3-atom Au nucleus on an Ir(111) substrate, lowest-energy structure found, unreacted with the surface
functional: RPBE
remark: the same calculation in r2SCAN+rVV10 missed its lab check
average adatom–adatom binding energy per atom of the cluster, isolated-adatom reference (positive = attractive): 0.05 eV
E_(N−1) + E1 − EN (adsorbed clusters and isolated adatom): 0.12 eV
ΔE per atom relative to bulk metal: -0.01 eV
cohesive energy per atom of the adsorbed cluster, including its bonding to the surface, vs. free atoms (positive = bound): 2.47 eV

Rh cluster (n = 6) deposited on α-cristobalite SiO₂(101) with 4.9 Q³ (single) silanols per nm², lowest-energy structure found, unreacted with the surface
functional: rev-vdW-DF2
remark: the same calculation in r2SCAN+rVV10 missed its lab check; may include a change of the surface itself
average adatom–adatom binding energy per atom of the cluster, isolated-adatom reference (positive = attractive): 2.08 eV
ΔE per atom relative to bulk metal: 2.60 eV
cohesive energy per atom of the adsorbed cluster, including its bonding to the surface, vs. free atoms (positive = bound): 3.51 eV

Rh2 cluster on Rh(111), lowest-energy structure found, unreacted with the surface
functional: RPBE
remark: the same calculation in r2SCAN+rVV10 missed its lab check
average adatom–adatom binding energy per atom of the cluster, isolated-adatom reference (positive = attractive): 0.28 eV
E_(N−1) + E1 − EN (adsorbed clusters and isolated adatom): 0.55 eV
ΔE per atom relative to bulk metal: 1.07 eV
cohesive energy per atom of the adsorbed cluster, including its bonding to the surface, vs. free atoms (positive = bound): 3.92 eV

Al_4/InP(110) (clean surface), lowest-energy structure found, unreacted with the surface
functional: rev-vdW-DF2
remark: the same calculation in r2SCAN+rVV10 missed its lab check; may include a change of the surface itself; rests on an intact structure that is metastable against reacting with the surface; the flat form isn't level
average adatom–adatom binding energy per atom of the cluster, isolated-adatom reference (positive = attractive): 0.39 eV
E_(N−1) + E1 − EN (adsorbed clusters and isolated adatom): 0.62 eV
ΔE per atom relative to bulk metal: 0.51 eV
cohesive energy per atom of the adsorbed cluster, including its bonding to the surface, vs. free atoms (positive = bound): 2.83 eV
fragmentation energy into adsorbed clusters of 2 and 2 atoms: 1.15 eV

Ta_2 cluster on the clean distorted cubic TaN(100) surface, lowest-energy structure found, unreacted with the surface
functional: GGA-PBEsol
remark: the same calculation in r2SCAN+rVV10 missed its lab check; rests on an intact structure that is metastable against reacting with the surface; a soft, vacancy-free slab, unlike the real crystal
average adatom–adatom binding energy per atom of the cluster, isolated-adatom reference (positive = attractive): 1.05 eV
E_(N−1) + E1 − EN (adsorbed clusters and isolated adatom): 2.11 eV
ΔE per atom relative to bulk metal: 2.14 eV
cohesive energy per atom of the adsorbed cluster, including its bonding to the surface, vs. free atoms (positive = bound): 6.79 eV

Al4 cluster adsorbed on monolayer MoS₂, lowest-energy structure found, unreacted with the surface
functional: GGA-PBEsol
remark: the same calculation in r2SCAN+rVV10 missed its lab check
average adatom–adatom binding energy per atom of the cluster, isolated-adatom reference (positive = attractive): 0.67 eV
ΔE per atom relative to bulk metal: 1.49 eV
cohesive energy per atom of the adsorbed cluster, including its bonding to the surface, vs. free atoms (positive = bound): 2.32 eV
fragmentation energy into adsorbed clusters of 2 and 2 atoms: 1.61 eV

a 2-atom Au cluster on hydroxylated α-Al2O3(0001), with 15.3 bridging OH per nm², lowest form found, unreacted with the surface
functional: r2SCAN+rVV10
remark: this method missed its lab check
average adatom–adatom binding energy per atom of the cluster, isolated-adatom reference (positive = attractive): 1.07 eV
E_(N−1) + E1 − EN (adsorbed clusters and isolated adatom): 2.14 eV
ΔE per atom relative to bulk metal: 1.73 eV
cohesive energy per atom of the adsorbed cluster, including its bonding to the surface, vs. free atoms (positive = bound): 2.09 eV

W2/H-Si(110), with one H on every top Si atom, lowest-energy structure found, surface reactions included
functional: HSE06+D3(BJ)//r2SCAN+rVV10
remark: the same calculation in r2SCAN+rVV10 missed its lab check; it reacts with the surface, and a lower structure may well be missing
average adatom–adatom binding energy per atom of the cluster, isolated-adatom reference (positive = attractive): 0.31 eV
cohesive energy per atom of the adsorbed cluster, including its bonding to the surface, vs. free atoms (positive = bound): 5.08 eV

2-atom Al nucleus on a Mo(110) substrate, lowest-energy structure found, unreacted with the surface
functional: GGA-PBEsol
remark: the same calculation in r2SCAN+rVV10 missed its lab check
average adatom–adatom binding energy per atom of the cluster, isolated-adatom reference (positive = attractive): 0.17 eV
E_(N−1) + E1 − EN (adsorbed clusters and isolated adatom): 0.35 eV
ΔE per atom relative to bulk metal: -0.58 eV
cohesive energy per atom of the adsorbed cluster, including its bonding to the surface, vs. free atoms (positive = bound): 4.39 eV

3-atom W cluster on TiN(111) capped by 1 ML NH occupying the N sites of the following layer, lowest-energy structure found, unreacted with the surface
functional: RPBE
remark: the same calculation in r2SCAN+rVV10 missed its lab check; rests on an intact structure that is metastable against reacting with the surface; an idealized termination
average adatom–adatom binding energy per atom of the cluster, isolated-adatom reference (positive = attractive): 0.71 eV
E_(N−1) + E1 − EN (adsorbed clusters and isolated adatom): 1.34 eV
ΔE per atom relative to bulk metal: 3.21 eV
cohesive energy per atom of the adsorbed cluster, including its bonding to the surface, vs. free atoms (positive = bound): 4.45 eV

5-atom Cu cluster on hydroxylated monoclinic HfO2(-111), with 2.3 terminal OH and 2.3 bridging OH per nm², lowest-energy structure found, unreacted with the surface
functional: r2SCAN+rVV10
remark: this method missed its lab check; the flat form isn't level
average adatom–adatom binding energy per atom of the cluster, isolated-adatom reference (positive = attractive): 1.27 eV
E_(N−1) + E1 − EN (adsorbed clusters and isolated adatom): 0.98 eV
ΔE per atom relative to bulk metal: 1.45 eV
cohesive energy per atom of the adsorbed cluster, including its bonding to the surface, vs. free atoms (positive = bound): 2.69 eV
fragmentation energy into adsorbed clusters of 3 and 2 atoms: 0.97 eV

W_4/ZrN(100) (clean surface), lowest-energy structure found, unreacted with the surface
functional: RPBE
remark: the same calculation in r2SCAN+rVV10 missed its lab check
average adatom–adatom binding energy per atom of the cluster, isolated-adatom reference (positive = attractive): 1.77 eV
E_(N−1) + E1 − EN (adsorbed clusters and isolated adatom): 3.25 eV
ΔE per atom relative to bulk metal: 2.36 eV
cohesive energy per atom of the adsorbed cluster, including its bonding to the surface, vs. free atoms (positive = bound): 5.30 eV
fragmentation energy into adsorbed clusters of 2 and 2 atoms: 2.99 eV